An O atom (neighbours Ga at 1.84 Å (which has 4 O), Ga at 1.86 Å (4 O), In at 2.18 Å (5 O)) in melt-quenched amorphous InGaZnO4 (quench rate 3 K/ps) (no defects, quench #3, broadening = 1 eV, energy calibrated to expt. ZnO peak) was studied in r2SCAN with half a core hole (remark: such values missed their lab check; a learned potential made the glass), where its O K-edge XANES onset energy at σ = 0.25 Mb equals 532.74 eV, its centroid energy of the O K-edge absorption spectrum between 528 and 548 eV equals 538.97 eV and its E_peak of the O K-edge absorption (single peak) equals 536.3 eV.